| Compound | System | Method | Remark | Shortest bond length O-Al [Å] | Longest bond length O-Al [Å] | Bond length O-Hf (to the adsorbate) [Å] |
|---|---|---|---|---|---|---|
| bare, unpassivated (0001) surface of the α polymorph of Al2O3 | surface O atom (bonded to 3 Al, and to Hf of the adsorbate; level with the adsorbate-free surface's top heavy atom; one of 3 alike) beside intact adsorbed HfI4, coverage 0.73 per nm² | r2SCAN+rVV10 | at best metastable, as a reacted form is lower | 1.82 | 2.11 | 2.08 |